r²SCAN+rVV10 run on free-standing (001) slab of antipolar orthorhombic (Pbca) HfO2 with 6 cation layers, indexed on a 10.0 × 5.2 × 5.0 Å cell, bare, doped with 1 Ti for Hf per 52 Å² cell, dopants in the second cation layer (remark: this method missed its lab check) finished: E_seg (vs. middle of the film, negative = favorable) = -0.037 eV per Ti